Calculated properties

## CoCu4, (100) film, about 7 Å thick ({211} on the underlying cubic axes), with Ag for the outermost Cu
DFT-r2SCAN results
net magnetic moment: 0.38 μB/atom

## ScTiFe$_{2}$O$_{6}$ (R3, rhombohedral)
DFT-PBE results
remark: not the ground state
net magnetic moment: 0.90 μB/atom

## NiFe (11$\bar{2}$0) surface (P$\bar{6}$m2, hexagonal), 7.4 Å thick layer
DFT-PBEsol results
net magnetic moment: 1.70 μB/atom

## Fe2As (P4/nmm), (001) surface, 11.6 Å film
DFT-PBEsol results
net magnetic moment: 1.09 μB/atom

## LiVF$_{3}$ (R3c, rhombohedral)
DFT-PBEsol results
net magnetic moment: 0.60 μB/atom

## cubic V$_{4}$GaS$_{8}$ (001) surface, 4.8 Å thick layer
DFT-r2SCAN results
net magnetic moment: 0.38 μB/atom

## CoTi, (110)-oriented film, ~8 Å thick, outermost Ti replaced by Pt
revPBE results
net magnetic moment: 0.56 μB/atom

## ScNi$_{4}$N$_{5}$ (P4/mmm, tetragonal)
DFT-PBE results
net magnetic moment: 0.04 μB/atom

## L12 Ni3Fe (Pm-3m)
DFT-PBEsol results
net magnetic moment: 1.19 μB/atom
expt.: saturation moment per atom 1.22 μB (single crystal, 300 K, atomically ordered, volume magnetization)

## CoNiBr$_{4}$ (C2/m, monoclinic), 2D form, 2 ML
DFT-HSE06 results
net magnetic moment: 0.83 μB/atom

## L21 VCo$_{2}$Al (110) surface, 8.0 Å thick layer
DFT-PBEsol results
net magnetic moment: 0.03 μB/atom

## LiCrSSe (11$\bar{2}$0) surface (R3m, rhombohedral), 3.6 Å thick layer
DFT-r2SCAN results
net magnetic moment: 0.75 μB/atom